First-principles data

- WSiC2 (11-20) [R3m, No. 160], film thickness 9.3 Å: DFT-LDA density of states within about 0.2 eV of the Fermi level 0.402 states/eV per atom
- Zr4NiP (101) [P4/mcc, No. 124], film thickness 6.1 Å: GGA-PBEsol surface energy 1.9 J/m²
- ZrNbCAs [P-3m1], (11-20) surface, 8.4 Å film: GGA-PBEsol density of states within about 0.2 eV of the Fermi level 0.392 states/eV per atom
- TiVO4 (001) [C2/m, No. 12], film thickness 6.2 Å: HSE electron affinity 5.3 eV
- 3R-AgGaO2, Br_O, 12.5% Br doping: HSE computed widest gap near the Fermi level 1.291 eV, computed gap between filled and empty levels 0.000 eV [observed: undoped AgGaO2 (α, delafossite, R-3m): band gap 2.38 eV]
- Sb2Te5 [C2/m, No. 12]: HSE06+D3(BJ) formation energy 0.1 eV per atom
- SnGeIn4Te8 [C2/m], sheet, 1 layer: r²SCAN+rVV10 density of states within about 0.2 eV of the Fermi level 0.255 states/eV per atom
- BSe [P-3m1], sheet, 3 layers: EV93 computed smallest direct gap 3.131 eV
- Mg2ZnO3 [P-3m1, No. 164], Al_Zn, on 1 of 4 sublattice sites: r²SCAN lattice constant a 3.006 Å, lattice constant c 7.302 Å, mean distance from the doped site to its 6 nearest neighbours 1.995 Å, change in volume per atom 1.186 %
- Au4Ag [I4/mmm, No. 139], Mg_Ag, on 1 of 5 sublattice sites: r²SCAN density of states within about 0.4 eV of the Fermi level 0.251 states/eV per atom
- CsBi2F7 [Cmmm], (100) surface, 10.9 Å film: HSE mean distance to the nearest neighbour 2.339 Å, distance between the film's outermost nuclei 10.12 Å, shortest distance between two atoms 2.140 Å
- HfZrSnS6 [R3, No. 146], 2D slab, thickness of 2 layers: SevenNet-l3i5+D3(BJ) (machine-learned potential) cleavage energy 0.4 J/m²